formula & symmetry & case & theory & remark & result \\
\hline
LaNbSi3 & P63/mmc & - & DFT (r2SCAN) & - & basal-plane resistivity due to electron-phonon scattering at 300 K 64.17 μΩ·cm; 300 K lattice-scattering resistivity along c 48.71 μΩ·cm; λ 0.671; electron MFP at 300 K 4.486 nm \\
Nb₄AlC₂As & P6̄m2 & - & BEEF-vdW & - & V/N 14.6 Å^3/atom \\
Na₂HfCl₂Br₄ & C2/m & - & MS2 & - & computed lowest direct band-gap energy E_dir 3.599 eV \\
CsLaSeTe & R3m & - & DFT (PBEsol) & - & elastic tensor component C13 20.30 GPa; elastic tensor component C33 51.85 GPa; elastic tensor component C44 18.67 GPa; Poisson's ratio (Voigt–Reuss–Hill average) 0.269; longitudinal wave speed c_L in a polycrystal 3.181 km/s; transverse acoustic velocity v_T in polycrystalline form 1.788 km/s \\
CsRbCaThSe₄ & P2/m & - & TASK & - & electron effective mass 1.04 m₀ \\
iron monosilicide & P6/mmm & - & DFT (LDA) & - & DOS near E_F (about ±0.2 eV) 0.829 states/eV per atom; maximum local spin moment 1.040 Bohr magnetons \\
strontium titanium aluminum oxide Sr₃TiAl₂O₉ & P3̄m1 & ε_biax = -0.5% in the (0001) plane & DFT (PBEsol) & - & DOS near E_F (about ±0.4 eV) 0.559 states/eV per atom; energy relative to the unstrained structure 0.571 meV per atom; half-trace of the in-plane stress tensor (compression negative) -1.702 GPa \\
mercury cadmium selenide HgCdSe₂ & R3m & - & rev-vdW-DF2 & - & formation energy per atom -0.35 eV/atom \\
sodium cadmium aluminum sulfide NaCd₂AlS₄ & I4̄2m & - & hybrid DFT (HSE06) & - & computed band-gap energy 3.09 eV \\
SrAgSn₃ intermetallic & I4mm & - & vdW-DF & - & formation energy per atom -0.28 eV/atom \\
barium lutetium zinc selenide BaLu₂ZnSe₅ & I4/mcm & - & DFT (PBEsol) & - & incompressibility 62 GPa \\
Mg2TiSe4 & Fd-3m & at 1.5 GPa & HSE12 & - & V/N 22.6 Å^3/atom \\
magnesium mercury sulfide MgHgS₂ & C2/m & - & SG4 & - & V/N 21.3 Å^3/atom \\
CrB-type NbB & Cmcm & - & hybrid DFT (HSE06) & - & DOS near E_F (about ±0.2 eV) 0.209 states/eV per atom; mean Fermi speed 6.695 10⁵ m/s \\
Ta₂ZnAl intermetallic & Amm2 & +3% (001) biaxial strain, out-of-plane dimension fixed & DFT (r2SCAN) & - & frequency of the lowest Γ-point optical mode (negative values denote imaginary frequencies) 64.35 cm⁻¹ \\
Li₃HF₂ & C2/c & - & DFT (PBEsol) & - & longitudinal wave speed c_L in a polycrystal 7.754 km/s; transverse acoustic velocity v_T in polycrystalline form 4.865 km/s; Debye temperature from elastic constants 796.5 K \\
potassium lithium niobium oxide KLiNb₂O₆ & R3 & - & hybrid DFT (HSE06) & doubtful & V/N 12.7 Å^3/atom \\
SnSi4C2Ge3 & Imm2 & - & GFN1-xTB (tight binding) & - & V/N 18.0 Å^3/atom \\
lanthanum aluminum germanide & P6/mmm & with the lattice vectors of LaGaGe & DFT (r2SCAN) & - & DOS near E_F (about ±0.2 eV) 0.284 states/eV per atom; direction-averaged Drude plasma frequency 3.084 eV; Drude plasma frequency for light polarized in the basal plane 3.229 eV; ħω_p,c 2.773 eV; ρ_0λ averaged over transport directions 30.63 10⁻¹⁶ Ω m²; basal-plane resistivity scaling figure of merit (ρ_0λ) 29.75 10⁻¹⁶ Ω m² \\
zinc-blende HgSe & F-43m & -1% uniaxial strain along [111] & N12 & - & frequency of the lowest Γ-point optical mode (negative values denote imaginary frequencies) 117.6 cm⁻¹ \\
CdH₄O₂Br₂ & C2/m & - & DSH & - & computed band-gap energy 6.37 eV \\
SrLaPt₄ intermetallic & C2/m & - & DFT (PBEsol) & - & DOS near E_F (about ±0.4 eV) 0.654 states/eV per atom; frequency of the highest optical mode at Γ in the computed cell 200.7 cm⁻¹ \\
NbW₂Mo intermetallic & Fm3̄m & - & hybrid DFT (HSE06) & doubtful: it includes the strain energy of another functional's geometry & formation energy per atom -0.05 eV/atom \\
indium aluminum nitride InAl₂N₃ & I4̄m2 & uniaxially strained by -3% along [110] & DFT (r2SCAN) & - & energy relative to the unstrained structure 5.220 meV per atom; applied uniaxial stress (σ > 0 for tension) -4.346 GPa \\